LDA+U gives VNbO4 (space group I-4m2) (remark: doubtful: it includes the strain energy of another functional's geometry) an E − E(P-421m) of 65.68 meV per atom.